Calculated properties

Q: What does MACE-MPA-0 (machine-learned potential) give for La6As3PSe2 [C2/m] (remark: without LO-TO splitting)?
A: The top zone-centre optical mode is 216 cm^-1.

Q: What does GGA-PBEsol give for HfNbCoGe2 [C2/m] (+2% biaxial strain in the (001) plane)?
A: The average volume per atom is 15.7 A^3/atom.

Q: What does v2-sregTM give for ZrSnSe2Te2 [P-3m1]?
A: The density of states within about 0.2 eV of the Fermi energy is 0.264 states/eV per atom.

Q: What does r²SCAN give for Bi3SbO2S4 [Cm] (remark: doubtful)?
A: The electron effective mass is 0.50 m_e.

Q: What does GGA-PBEsol give for chromium monocarbide (CrC) [I41/amd]?
A: The density of states within about 0.2 eV of the Fermi energy is 0.951 states/eV per atom.

Task: estimate the r²SCAN result for BaFeNiP2O8 [R3].
Answer: average volume per atom 12.1 A^3/atom

Task: estimate the PET-OMat-S (machine-learned potential) result for LaNi4Ag [F-43m] (on the lattice of LaPt4Ag).
Answer: incompressibility 24 GPa

Q: What does HSE06 give for niobium monosulfide (NbS) [P63/mmc] (started as wurtzite) (remark: doubtful)?
A: The density of states within about 0.2 eV of the Fermi energy is 0.768 states/eV per atom.

Q: What does r²SCAN give for UHg2 [P6/mmm]?
A: The E_f is -0.10 eV/atom.
Measurements on it find a formation enthalpy of -3.9 kcal/mol, or -0.0564 eV/atom.

Q: What does GGA-PBEsol give for Fe6CdSi [R-3m] (spins ferromagnetic)?
A: The E_f is 0.01 eV/atom.

Task: estimate the PBEsol+DMFT result for TiCoNi2 [P4/mmm] (-1% biaxial strain in the (001) plane).
Answer: largest long-lived d-shell local moment in the paramagnetic state 0.281 Bohr magnetons, max. d-shell μ_inst 1.614 Bohr magnetons and mass enhancement m*/m 1.535

Q: What does MS-B86bl give for CoTeCl [C2/m]?
A: The directionally averaged hole effective mass (harmonic mean) is 1.761 m_e.

Q: What does r²SCAN give for Li4HF3 [Pm-3m] (-0.75% uniaxial strain along [111]) (remark: doubtful: the differences between the cells may be largely numerical noise or rounding)?
A: The directionally averaged hole effective mass (harmonic mean) is 2.066 m_e.

Q: What does WC give for Mg6SiGe3 [Cm] (remark: doubtful: it includes the strain energy of another functional's geometry)?
A: The E − E(Amm2 ordering) is 0.177 meV atom⁻¹.

Q: What does r²SCAN give for BaRhPb3 [I4mm]?
A: The incompressibility is 56 GPa.

Task: estimate the HSE06 result for Sn3PbTe4 [Pm-3m] (at 6 GPa).
Answer: average volume per atom 29.3 A^3/atom

Task: estimate the LDA result for Fe2Ni9As [P4/mmm] (at 7.5 GPa).
Answer: calculated band gap E_g 0.00 eV

Q: What does GGA-PBEsol give for Sr2LuFeO6 [Fm-3m] (-1% biaxial strain in the (001) plane) (remark: not the ground state)?
A: The average volume per atom is 12.4 A^3/atom.

Task: estimate the rSCAN result for MgCdZn2O4 [Pmm2].
Answer: calculated direct band gap 1.209 eV

Q: What does CHGNet 0.3.0 (machine-learned potential) give for rutile magnesium fluoride (-2% biaxial strain in the (001) plane)?
A: The lowest ω_opt(Γ) (< 0 if imaginary) is 69.97 cm^-1.

Q: What does r²SCAN give for Sc5PSe4 [I4/m] (+1.6% uniaxial strain along [100])?
A: The average volume per atom is 20.4 A^3/atom.

Task: estimate the r²SCAN result for In2AlP2As [P3m1].
Answer: average volume per atom 24.7 A^3/atom

Task: estimate the GAM result for Pb3NiO4 [R-3c].
Answer: net spin moment 0.25 μB per atom

Task: estimate the r²SCAN result for Ta2TiSiC4 [P3m1] (P3m1 order with 10% unlike pairs) (remark: doubtful: the average over energy may be far from the value at the Fermi level itself, and can even change the other way).
Answer: density of states within about 0.4 eV of the Fermi energy 0.296 states/eV per atom